[DFT-HSE06] monoclinic HfO2 (space group P21/c, no. 14), Sr at the Hf position neighboring F at the O position, charge 0, spin 1/2, on the O site with 3 Hf at a mean 2.08 Å, about C1 symmetry, nucleus: Hf with 7 O at 2.03 to 2.27 Å, 3.91 Å from the atom with the most spin (remark: this charge is never the stable one; the isotropic part lacks core polarization): Hf-177 isotropic HFCC = 7.94 MHz, ¹⁷⁷Hf anisotropic hyperfine parameter b (A∥ = a + 2b) = 3.34 MHz
[rev-vdW-DF2] reaction Si2H6* → 2 SiH3* on Si-terminated CoSi2(111) precovered with 1.3 iPr-amd per nm², 1.49 nm² cell, iPr-amd: N,N'-diisopropylacetamidinate (remark: not checked against measurements): reaction energy at infinite separation of the adsorbed species = -1.23 eV
[optB86b-vdW on r2SCAN geometries] NbN (space group P-6m2, no. 187), Au diffusion via vacancies, on Nb's site, paired with a vacancy of Nb (remark: the same calculation in r2SCAN missed its lab check): diffusion activation energy at constant vacancy concentration = 2.17 eV
[DFT-r2SCAN] InGaZnO4 (amorphous, low density, 5.24 g/cm³), O atom (bonded to 1 In, 2 Ga and 1 Zn; 2.87 Å from the defect) at an O vacancy with one H 3.9 Å away (charge -1; as H on metal; the missing O was bonded to 2 In and 1 Ga; the metals nearest to the vacant site are In at 1.6 Å, In at 2.0 Å, In at 2.9 Å, In at 3.5 Å and Ga at 3.5 Å) (remark: such values missed their lab check; a learned potential made the glass; metals trap two of the electrons, and in HSE06 such forms are almost never as stable as charge +1; the sign means little, as η is near 1): oxygen-17 quadrupolar coupling C_Q = 2.76 MHz, EFG asymmetry parameter η = 0.93